- hydroxylated anatase TiO2(001) surface bearing 4.7 terminal OH/nm², after 0.8 OH/nm² were substituted by F, reaction OH(surface) + HF(g) → F(surface) + H2O(g), 1.28 nm² surface cell: RPBE//r2SCAN+rVV10 (remark: not checked against measurements) mean reaction energy (from zero up to this coverage) -0.53 eV